DFT results

Crystal & Case & Method & Remark & Result \\
\hline
N-decorated O vacancy near the interface of amorphous Al$_{2}$O$_{3}$ on amorphous InGaZnO$_{4}$ & 6.6 Å into the amorphous InGaZnO4 from interface 2 & DFT (r2SCAN) & one site in one model; includes a wider rearrangement of the stack; its depth differs with its charge; not checked against measurements & E$_{bind}$ of N (isolated-atom reference, positive = stable against loss of the atom), same charge +1 with and without the atom 2.71 eV \\
oxygen vacancy with an added nitrogen atom near the interface of amorphous Al$_{2}$O$_{3}$ deposited on monolayer WSe$_{2}$ & 1.7 Å into the amorphous Al2O3 from interface 1 & HISS & one site in one model; not checked against measurements & E$_{bind}$ of N (isolated-atom reference, positive = stable against loss of the atom), same charge +1 with and without the atom 4.28 eV; E$_{bind}$ of N (isolated-atom reference, positive = stable against loss of the atom), same charge 0 with and without the atom 4.48 eV; binding energy of N relative to the free atom (positive = bound), Fermi energy at the gap centre of monolayer WSe$_{2}$ 5.51 eV; E$_{bind}$ (free N atom reference, >0 = bound), E$_{F}$ = E$_{CBM}$ of single-layer WSe$_{2}$ 6.42 eV \\
V_O+N near the a-Al$_{2}$O$_{3}$/ZnO(11$\bar{2}$0) interface & 0.5 Å into the amorphous Al2O3 from interface 1 & DFT (r2SCAN) & one site in one model; a lower structure may be missing; not checked against measurements & energy released on binding a free N atom with the Fermi level at the bottom of the ZnO conduction band 3.48 eV \\
a regular Ge-Ge bond with added N near the interface of GeO2 on Ge(001) & 1.1 Å into the Ge from interface 1 & DFT (r2SCAN) & one site in one model; the defect moves or rebonds away from this site; includes a wider rearrangement of the stack; not checked against measurements & energy required to remove N as a free atom with E$_{F}$ at the top of the Ge valence band 3.67 eV; binding energy E$_{b}$ with respect to a free N atom (E$_{F}$ at Ge mid-gap, E$_{b}$ > 0 if bound) 3.53 eV \\
N-decorated O vacancy near the interface of amorphous HfO$_{2}$ on amorphous In$_{3}$GaZn$_{2}$O$_{8}$ & 0.1 Å into the amorphous HfO2 from interface 1 & DFT (r2SCAN) & one site in one model; a lower state of another sort isn't counted; a lower structure may be missing; includes a wider rearrangement of the stack; not checked against measurements & E$_{b}$(N) at E$_{F}$ = E$_{V}$ of a-In$_{3}$GaZn$_{2}$O$_{8}$ (vs. free N atom, E$_{b}$ > 0 means bound) 3.77 eV \\